Computed values

- amorphous InGaZnO4 of low density (5.53 g/cm³), O atom (bonded to 1 Ga and 2 Zn at 1.82 to 1.90 Å), defect-free, quenched sample 6: r2SCAN (remark: such values missed their lab check; a learned potential made the glass) quadrupole coupling C_Q of ¹⁷O 4.11 MHz, field-gradient asymmetry η 0.42
- interstitial H near the interfaces of HfO2 over SiO2 on Si(001), 1.0 Å into the Si from interface 1, the upper (001) face of Si against SiO2, bonded to 2 Si at charge +1, bonded to 1 Si at charge -1: r2SCAN (remark: one site in one model; shallow levels aren't counted; probably a metastable form; its depth differs with its charge) stable charge with the Fermi level at the VBM of Si 1 e, stable charge with the Fermi level at the CBM of Si -1 e
- gas-phase unimolecular decomposition of the SbOF2 cation to SbOF + F⁺: ωB97M-V//ωB97X-D3(BJ) (remark: not checked against measurements; a ground state's spin is unsure) dissociation energy at 0 K 9.38 eV
- oxygen interstitial in a TiN(001)/amorphous ZrO2/TiN(001) sandwich with 5.2 additional oxygen atoms per nm², 2.3 Å inside the electrode from interface 1, 8.6×10¹³ per cm²: r2SCAN (remark: one site in one model; the defect moves or rebonds away from this site) length of the O atom's shortest bond, to Ti 2.1 Å, Bader charge of the O atom -1.41 e
- interstitial F in amorphous In-Zn oxide (In:Zn = 1:2), charge -1, as a fluoride ion, with F bonded to Zn at 2.13 Å, Zn at 2.14 Å, In at 2.49 Å: r2SCAN (remark: a learned potential made the glass) highest harmonic wavenumber of the defect's atoms, with the host held 282 cm-1, Bader charge of that F -0.82 e
- free pair of neutral cobalt and yttrium atoms, lowest electronic state found: scalar-relativistic r2SCAN highest occupied orbital energy (1.2 Å apart) -3.51 eV, highest occupied orbital energy (1.3 Å apart) -3.51 eV, highest occupied orbital energy (1.4 Å apart) -3.56 eV, highest occupied orbital energy (1.5 Å apart) -3.63 eV, highest occupied orbital energy (1.6 Å apart) -3.73 eV, highest occupied orbital energy (1.8 Å apart) -3.95 eV
- wurtzite GaN with Zn on 4.17% of the cation sites and Si on 4.17% of the cation sites, stress-free, one quasi-random Ga44Zn2Si2N48 cell, single domain: PBEsol (remark: not checked against measurements) elastic constant C11 343 GPa, elastic constant C12 128 GPa, elastic constant C13 94 GPa, elastic constant C33 382 GPa, elastic constant C44 91 GPa
- gaseous SeF3, name: selenium trifluoride: B2GP-PLYP-D3(BJ)//ωB97X-D3(BJ) (remark: not checked against measurements) vertical ionization energy 11.15 eV, adiabatic ionization energy 8.80 eV, vertical electron affinity 2.57 eV, anion vertical detachment energy 3.47 eV
- gas-phase reaction Te(SiMe3)2 + NH3 → Te(SiMe3)(NH2) + SiHMe3: ωB97M-V//PBE0-D3(BJ) (remark: not checked against measurements) reaction enthalpy at 298 K 133.3 kJ/mol, Gibbs energy of reaction at 298 K and 1 bar 125 kJ/mol, Gibbs energy of reaction at 500 K and 1 bar 118 kJ/mol, Gibbs energy of reaction at 700 K and 1 bar 111 kJ/mol
- ZnO (P63mc) with Nb on 2.08% of the Zn sites (8.8×10²⁰ cm⁻³), periodic array of neutral dopants, at the undoped r2SCAN lattice, site symmetry m, no spin-orbit coupling: LAK on r2SCAN geometries (remark: the same calculation in HSE06 missed its lab check; another form is close in energy, and other methods may prefer it) theoretical change in the band gap (undoped host with as many electrons in jellium) -0.015 eV, rise of the absorption edge (undoped host with as many electrons in jellium) 1.605 eV, optical effective mass (undoped host with as many electrons in jellium) 0.519 m_e, unscreened plasma energy (undoped host with as many electrons in jellium) 2.16 eV
- amorphous indium gallium zinc oxide with an atomic ratio of In:Ga:Zn = 1:1:2, In atom (bonded to 6 O; 3.50 Å from the defect) at interstitial H (charge -1; as a hydroxyl; nearest metals Zn at 2.4 Å, Zn at 2.4 Å, Zn at 2.5 Å, Ga at 2.8 Å and In at 3.0 Å): r2SCAN (remark: such values missed their lab check, which had only other elements; a learned potential made the glass; it may ionize in a larger cell; metals trap two of the electrons, and in HSE06 such forms are almost never as stable as charge +1) quadrupole coupling C_Q of ¹¹⁵In 253 MHz, field-gradient asymmetry η 0.65
- the gas-phase dissociative ionization e⁻ + WF5(SH) → WF5 + SH⁺ + 2 e⁻: ωB97M-V//ωB97X-D3(BJ) (remark: not checked against measurements) thermochemical threshold energy at 0 K 12.55 eV
- the reaction IrCl(CO)3* + Al* → Ir(CO)3* + AlCl* on Al/Ir-terminated IrAl(110): r2SCAN+rVV10//rev-vdW-DF2 (remark: the same calculation in rev-vdW-DF2 missed its lab check; only an estimate, as no saddle converged) activation barrier from the separately adsorbed reactants 0.14 eV
- the reaction Ta(NH3)F2* → Ta(NH2)(HF)F* on N-terminated ε-TaN(10-11): harmonic transition-state theory on optB88-vdW//rev-vdW-DF2 (remark: the same calculation in rev-vdW-DF2 missed its lab check on barriers; only an estimate, as no saddle converged; further bonds break past the saddle) log10 of the forward rate constant in s⁻¹ (200 °C) -9.8, log10 of the forward rate constant in s⁻¹ (300 °C) -5.8, log10 of the forward rate constant in s⁻¹ (400 °C) -3.0, log10 of the backward rate constant in s⁻¹ (300 °C) 3.9
- monoclinic ZrO2 [P21/c], N on O's site next to N on O's site, charge +4, at a 3-fold site of O, C1 symmetry, local vibrational mode: the only one, mainly a stretch of N-N: r2SCAN (remark: its lab check passed, but had no case like this) isotope shift of the harmonic wavenumber (¹⁵N in place of ¹⁴N at both of the defect's N) -76.5 cm-1
- Ba-substituted rocksalt MgO (2 Ba_Mg per 16-f.u. cell), one quasi-random cell, stress-free, space group Fmm2: r2SCAN+rVV10 (remark: not checked against measurements; the rock-salt cell is partly reconstructed) theoretical band gap 3.77 eV